Calculated properties

gaseous SiOBr2 (name: dibromooxosilicon) was studied in G0W0@ωB97X-D3(BJ)//ωB97X-D3(BJ) (remark: not checked against measurements), where its binding energy of occupied level 10 (counted from the highest, with levels of like energy grouped) equals 25.4 eV, its binding energy of occupied level 11 (counted from the highest, with levels of like energy grouped) equals 25.9 eV and its binding energy of occupied level 12 (counted from the highest, with levels of like energy grouped) equals 29.0 eV.
Within G0W0@ωB97X-D3(BJ)//ωB97X-D3(BJ), gaseous tBuSH (name: tert-butanethiol) (remark: not checked against measurements) is found to have a binding energy of occupied level 10 (counted from the highest, with levels of like energy grouped) of 22.2 eV, a binding energy of occupied level 11 (counted from the highest, with levels of like energy grouped) of 22.6 eV and a binding energy of occupied level 12 (counted from the highest, with levels of like energy grouped) of 26.1 eV.
Within G0W0@ωB97X-D3(BJ)//ωB97X-D3(BJ), gaseous CF3CF2CH3 (name: 1,1,1,2,2-pentafluoropropane) (remark: not checked against measurements) is found to have a binding energy of occupied level 10 (counted from the highest, with levels of like energy grouped) of 20.9 eV, a binding energy of occupied level 11 (counted from the highest, with levels of like energy grouped) of 22.5 eV, a binding energy of occupied level 12 (counted from the highest, with levels of like energy grouped) of 24.5 eV, a binding energy of occupied level 13 (counted from the highest, with levels of like energy grouped) of 26.5 eV, a binding energy of occupied level 14 (counted from the highest, with levels of like energy grouped) of 38.4 eV and a binding energy of occupied level 15 (counted from the highest, with levels of like energy grouped) of 38.9 eV.
Within G0W0@ωB97X-D3(BJ)//ωB97X-D3(BJ), gaseous GeCl2I2 (name: dichlorodiiodogermane) (remark: not checked against measurements) is found to have a binding energy of occupied level 10 (counted from the highest, with levels of like energy grouped) of 21.8 eV, a binding energy of occupied level 11 (counted from the highest, with levels of like energy grouped) of 22.4 eV, a binding energy of occupied level 12 (counted from the highest, with levels of like energy grouped) of 25.3 eV and a binding energy of occupied level 13 (counted from the highest, with levels of like energy grouped) of 26.1 eV.
gaseous GeCl3(OSiH3) (name: trichloro(siloxy)germane) was studied in G0W0@ωB97X-D3(BJ)//ωB97X-D3(BJ) (remark: not checked against measurements), where its binding energy of occupied level 10 (counted from the highest, with levels of like energy grouped) equals 25.5 eV, its binding energy of occupied level 11 (counted from the highest, with levels of like energy grouped) equals 26.6 eV and its binding energy of occupied level 12 (counted from the highest, with levels of like energy grouped) equals 31.2 eV.